First-principles data

Task: estimate the PET-OMat-S (machine-learned potential) result for Co6CuAu in P2/m, no. 10.
Answer: B_0 176 GPa

Q: What does MACE-MPA-0 (machine-learned potential) give for TaCo3 in I4/mmm?
A: The B_0 is 220 GPa.

Q: What does PET-OMat-S+D3(BJ) (machine-learned potential) give for Ti3Pt2NiGe3 in P3m1, no. 156?
A: The B_0 is 158 GPa.

Q: What does r2SCAN give for LiZr4TiGe4 in P4/m, no. 83?
A: The B_0 is 120 GPa.

Q: What does PBEsol give for LiLuRhSb in F-43m?
A: The B_0 is 113 GPa.

Task: estimate the PET-MAD-S 1.6+D3(BJ) (machine-learned potential) result for ZrSnPtS6 in P3m1, no. 156.
Answer: B_0 45 GPa

Task: estimate the LDA result for ZnIr2Ge in Fm-3m, no. 225.
Answer: B_0 270 GPa

Q: What does PET-OMat-S (machine-learned potential) give for Pb2CdNSb in P4/mmm, no. 123?
A: The B_0 is 60 GPa.

Task: estimate the LDA result for WC-type ZrSe.
Answer: B_0 137 GPa

Q: What does PBEsol give for MgY2 in I4/mmm, no. 139?
A: The B_0 is 43 GPa.

Q: What does r2SCAN give for Mn4Co3Ni in P4/mmm, no. 123?
A: The B_0 is 193 GPa.

Q: What does PET-MAD-S 1.6 (machine-learned potential) give for Na5InF8 in I-4?
A: The B_0 is 60 GPa.

Q: What does MACE-MPA-0 (machine-learned potential) give for VRuIrSi3 in Pmm2?
A: The B_0 is 177 GPa.

Task: estimate the PET-OMAD-S (machine-learned potential) result for Pb4Sn3S6Se in Cm, no. 8.
Answer: B_0 51 GPa

Task: estimate the PET-OMat-S (machine-learned potential) result for Sc4TiMnCo6 in P-3m1, no. 164.
Answer: B_0 126 GPa

Task: estimate the PET-OMat-S (machine-learned potential) result for Hf2FeCd in P4/mmm, no. 123.
Answer: B_0 104 GPa